DFT results

cubic SrHfO3 by DFT-r2SCAN (remark: without LO-TO splitting) -> highest Γ-point phonon frequency 590 cm⁻¹
LaYCo6Sn4 [P6/mmm] by PET-OMat-S (machine-learned potential) -> lowest optical-branch frequency at the BZ center (negative for an imaginary mode) -57.83 cm⁻¹
hcp Mg, +1% biaxial strain in the (0001) plane by PET-OMAD-S (machine-learned potential) -> E_strain 1.043 meV atom⁻¹, average in-plane normal stress (+ tensile, − compressive) 0.729 GPa
Ba5Cr2BiO10 [I4/mmm] by PBE+U -> heat of formation -2.58 eV per atom
orthorhombic ZnSiN2, +0.5% biaxial strain in the (001) plane by SevenNet-l3i5 (machine-learned potential) -> E_strain 0.726 meV atom⁻¹, average in-plane normal stress (+ tensile, − compressive) 2.177 GPa
Bi2O2Se [I4/mmm], at 3 GPa by HSE06@PBE -> calculated bandgap 1.21 eV
Au [C2/m] by TPSS -> density of electronic states g(E) within roughly 0.2 eV on either side of the Fermi level 0.284 states/eV per atom, Fermi-surface average of vF 13.82 10⁵ m/s
ordered Na0.8Li0.2F [I4/mmm] by PET-MAD-S 1.6 (machine-learned potential) -> heat of formation -2.98 eV per atom